intermetallic Mg₂TiCu (I4/mmm, No. 139), on the lattice of Mg2ZrCu
functional: GGA-PBEsol
phonon-induced electrical resistivity parallel to the basal plane at 300 K: 45.38 μΩ·cm
phonon-limited electrical resistivity ρ_c at 300 K: 57.58 μΩ·cm
λ: 0.365
electronic mean free path ℓ at 300 K: 5.342 nm

intermetallic Y₂NiZn (P4/mmm, No. 123)
functional: GGA-PBEsol
remark: doubtful
phonon-induced electrical resistivity parallel to the basal plane at 300 K: 25.29 μΩ·cm
phonon-limited electrical resistivity ρ_c at 300 K: 32.91 μΩ·cm
λ: 0.404
electronic mean free path ℓ at 300 K: 5.111 nm

HfZrZnAg (P4mm), on the lattice of HfZrAuAg
functional: r²SCAN
phonon-induced electrical resistivity parallel to the basal plane at 300 K: 18.92 μΩ·cm
phonon-limited electrical resistivity ρ_c at 300 K: 82.89 μΩ·cm
λ: 0.277
electronic mean free path ℓ at 300 K: 8.347 nm

Ti₃C₂ (titanium carbide) (R3̄c, No. 167)
functional: GGA-PBEsol
phonon-induced electrical resistivity parallel to the basal plane at 300 K: 44.85 μΩ·cm
phonon-limited electrical resistivity ρ_c at 300 K: 69.05 μΩ·cm
λ: 0.404
electronic mean free path ℓ at 300 K: 3.436 nm

Hf2CN (P4/nmm)
functional: r²SCAN
phonon-induced electrical resistivity parallel to the basal plane at 300 K: 9.993 μΩ·cm
phonon-limited electrical resistivity ρ_c at 300 K: 34.66 μΩ·cm
λ: 0.377
electronic mean free path ℓ at 300 K: 12.11 nm

intermetallic Sr₂ZnAl₇ (P4̄m2, No. 115)
functional: r²SCAN
phonon-induced electrical resistivity parallel to the basal plane at 300 K: 13.45 μΩ·cm
λ: 0.279
electronic mean free path ℓ at 300 K: 13.64 nm

ZrTi₄C₅ (zirconium titanium carbide) (I4/m, No. 87), on the lattice of TaTi4C5
functional: GGA-PBEsol
phonon-induced electrical resistivity parallel to the basal plane at 300 K: 13.46 μΩ·cm
phonon-limited electrical resistivity ρ_c at 300 K: 13.56 μΩ·cm
λ: 0.193
electronic mean free path ℓ at 300 K: 21.90 nm

intermetallic Mo₃W₂Al (P4/mmm, No. 123)
functional: r²SCAN
phonon-induced electrical resistivity parallel to the basal plane at 300 K: 51.17 μΩ·cm
phonon-limited electrical resistivity ρ_c at 300 K: 123.4 μΩ·cm
λ: 0.927
electronic mean free path ℓ at 300 K: 2.226 nm

La₂AgCuSi₂ (lanthanum silver copper silicide) (P6̄m2, No. 187)
functional: r²SCAN
remark: doubtful
phonon-induced electrical resistivity parallel to the basal plane at 300 K: 45.07 μΩ·cm
phonon-limited electrical resistivity ρ_c at 300 K: 429.8 μΩ·cm
λ: 0.260
electronic mean free path ℓ at 300 K: 8.974 nm

Hf₄AuSiC₂ (P6̄m2, No. 187), on the lattice of Ta4AuSiC2
functional: r²SCAN
phonon-induced electrical resistivity parallel to the basal plane at 300 K: 26.25 μΩ·cm
phonon-limited electrical resistivity ρ_c at 300 K: 58.56 μΩ·cm
λ: 0.444
electronic mean free path ℓ at 300 K: 6.266 nm

intermetallic Nb₂MoZn (P4/mmm, No. 123)
functional: r²SCAN
phonon-induced electrical resistivity parallel to the basal plane at 300 K: 16.69 μΩ·cm
phonon-limited electrical resistivity ρ_c at 300 K: 21.59 μΩ·cm
λ: 0.275
electronic mean free path ℓ at 300 K: 9.670 nm

intermetallic Ti₂TaSn (P4/mmm, No. 123)
functional: r²SCAN
phonon-induced electrical resistivity parallel to the basal plane at 300 K: 28.57 μΩ·cm
phonon-limited electrical resistivity ρ_c at 300 K: 30.26 μΩ·cm
λ: 0.366
electronic mean free path ℓ at 300 K: 5.076 nm

Ti2GaN (R3m), on the lattice of Ti2AlN
functional: r²SCAN
phonon-induced electrical resistivity parallel to the basal plane at 300 K: 19.97 μΩ·cm
phonon-limited electrical resistivity ρ_c at 300 K: 43.95 μΩ·cm
λ: 0.291
electronic mean free path ℓ at 300 K: 6.557 nm

Sc₄SnC₂Se (P6̄m2, No. 187)
functional: r²SCAN
phonon-induced electrical resistivity parallel to the basal plane at 300 K: 33.64 μΩ·cm
λ: 0.460
electronic mean free path ℓ at 300 K: 8.330 nm

MgTi₂C (magnesium titanium carbide) (R3m, No. 160)
functional: r²SCAN
phonon-induced electrical resistivity parallel to the basal plane at 300 K: 17.70 μΩ·cm
phonon-limited electrical resistivity ρ_c at 300 K: 50.60 μΩ·cm
λ: 0.263
electronic mean free path ℓ at 300 K: 7.210 nm

Cu3GeS4 (I-42m), on the lattice of Ag3GeS4
functional: r²SCAN
remark: doubtful
phonon-induced electrical resistivity parallel to the basal plane at 300 K: 121.2 μΩ·cm
phonon-limited electrical resistivity ρ_c at 300 K: 135.3 μΩ·cm
λ: 0.604
electronic mean free path ℓ at 300 K: 2.511 nm